Calculated properties

Calculations on a metal with a share of the trapped electrons at interstitial H (charge -1; with two electrons trapped on metals) in a-InGaZnO₄ (low density, 4.75 g/cc) with HSE06 ΔSCF on r2SCAN geometries (remark: not checked against measurements; a learned potential made the glass; without the cell's charged background, about 0.2 eV higher per unit of positive charge; most sites may ionize in a larger cell; some sites include a lasting rearrangement of the glass; most sites are probably less stable than at charge +1) yield a core-level Zn 2p binding-energy shift (relative to its element's mean in the defect-free film, mean over 7 sites where that is Zn) of -0.25 eV, a core-level Zn 2p binding-energy shift (relative to its element's mean in the defect-free film, lowest of 7 sites where that is Zn) of -0.57 eV and a core-level Zn 2p binding-energy shift (relative to its element's mean in the defect-free film, highest of 7 sites where that is Zn) of 0.19 eV.